DFT results

compound & system & theory & remark & result \\
\hline
wurtzite-type AlN(0001) capacitor with Ti-terminated TiN(111) electrodes at zero bias & 8 cation planes thick, rock-salt TiN strained to fit the film, abrupt single-domain model, with 1/3 N removed for each outermost cation at its top interface, at the top electrode & spin-polarized r2SCAN+rVV10 on geometries relaxed without spin & the same calculation in r2SCAN+rVV10 missed its lab check; sensitive to spin; includes any change in the interface's bonding & change in the electron barrier on polarization switching (pointing away from the electrode minus toward it) -0.70 eV \\
orthorhombic (Pca2_1) Hf$_{0.5}$Zr$_{0.5}$O$_2$(001) ferroelectric capacitor with Mo(110) electrodes at zero bias & 8 cation planes thick, ordered alloy, bcc Mo strained to fit the film, single domain, polarization counted from cubic fluorite, with Si in place of all the outermost cations at its top interface, at the top electrode & PBEsol with a finer k-mesh on r2SCAN+rVV10 geometries & the same calculation in r2SCAN+rVV10 missed its lab check; an interface reacted; includes any change in the interface's bonding & change in the electron barrier on polarization switching (pointing away from the electrode minus toward it) 0.65 eV \\
short-circuited TiN(111)/Hf$_{0.5}$Zr$_{0.5}$O$_2$(001)/TiN(111) capacitor with a polar Pca2_1 film and Ti-terminated electrodes & 8 cation planes thick, ordered alloy, rock-salt TiN strained to fit the film, abrupt single-domain model, polarization counted from cubic fluorite, with Hf in place of all the outermost cations at its top interface, at the bottom electrode & r2SCAN+rVV10 & this method missed its lab check; includes any change in the interface's bonding & change in the electron barrier on polarization switching (pointing away from the electrode minus toward it) 0.52 eV; effective screening length 0.044 Å \\
short-circuited W(110)/wurtzite Al$_{0.67}$Sc$_{0.33}$N(0001)/W(110) capacitor & 8 cation planes thick, ordered alloy with zigzag chains of the rarer cation, bcc W strained to fit the film, abrupt single-domain model, with 2/3 N added for each outermost cation at its top interface, at the top electrode & r2SCAN+rVV10 & this method missed its lab check; an electrode reconstructed; includes any change in the interface's bonding & change in the electron barrier on polarization switching (pointing away from the electrode minus toward it) -0.12 eV; effective screening length -0.005 Å \\